RPA@r2SCAN run on B₂AsP in No. 26 finished: BP–BAs mixing energy (P63mc endmembers as reference) = 10.99 meV/atom